DFT results

We ran WC on the Mn-Fe-Co-Ni compound MnFeCo₃Ni₃ (space group P4mm) (remark: doubtful: it includes the strain energy of another functional's geometry) and found that its E_f is 0.00 eV/atom. We ran PBE on yttrium iron silicide (Y₄Fe₉Si₅) (space group R3m) and found that its E_f is -0.49 eV/atom. We ran PBE+U on strontium chromium oxide (SrCr₄O₇) (space group C2/c) and found that its E_f is -2.21 eV/atom. When Cr2PI (space group P3m1) is calculated with LDA (remark: doubtful: it includes the strain energy of another functional's geometry), the E_f is 0.12 eV/atom. We ran PBE on tin hafnium germanide (SnHf₃Ge₄) (space group P4̄3m) and found that its E_f is 0.34 eV/atom. We ran PET-OMat-S (machine-learned potential) on rammelsbergite (NiAs2) (space group Pnnm) and found that its E_f is -0.26 eV/atom. When niobium phosphide (NbP) (space group Fm3̄m) is calculated with LDA, the E_f is -0.71 eV/atom. We ran PBE on Hf9Mn4B (space group P63/mmc) and found that its E_f is -0.17 eV/atom. When NbSiC₂ (space group Pm) is calculated with PET-OMAD-S (machine-learned potential), the E_f is 0.10 eV/atom. When copper manganese antimonide (CuMnSb) (space group I4̄m2) is calculated with PBE, the E_f is 0.09 eV/atom. We ran vdW-DF-C09 on cubic CsPbBr₃ (remark: doubtful: it includes the strain energy of another functional's geometry) and found that its E_f is -1.66 eV/atom. We ran r²SCAN on In₄AlNP₄ (space group R3m) and found that its E_f is -0.22 eV/atom.